How well do first-principles methods describe LiVO2 (R-3m)?

Lattice constant a
- calculated, GGA-PBEsol: 2.764 Å
- expt.: 2.83 Å (298 K)

Lattice constant c
- calculated, GGA-PBEsol: 14.89 Å
- expt.: 14.75 Å (layered)
- expt.: 14.7 Å (α-NaFeO2 type)

Density
- calculated, GGA-PBEsol: 4.546 g/cm³
- expt.: 4.4 g/cm³